## PdCd (P4/mmm), (211) surface
DFT-r2SCAN results
work function φ: 4.19 eV

## Sr3Sn5 (Cmcm)
DFT-r2SCAN results
theoretical VBM–CBM gap: 0.00 eV

## InTiMo2O6 (Amm2)
DFT-r2SCAN results
theoretical density: 5.25 g/cc
energy relative to competing phases: 148 meV per atom
cohesive energy per atom: 5.66 eV per atom
D(E_F): 0.40 per eV per atom

## perovskite NdCuO3 (Pnma), (100)-oriented surface
DFT-r2SCAN results
surface energy σ: 1.38 J m-2

## Sr3Mn2TiO9 (P-3m1)
DFT-r2SCAN results
theoretical VBM–CBM gap: 1.80 eV

## Hg5Cd5Te2S8 (Pmc21)
DFT-HSE06 results
theoretical VBM–CBM gap: 0.78 eV

## K2Sr2Mg5TiSb8O30 (P3)
DFT-r2SCAN results
volume per atom: 13.2 Å3/atom

## HgSn12Se24 (R-3)
DFT-PBEsol results
theoretical VBM–CBM gap: 0.00 eV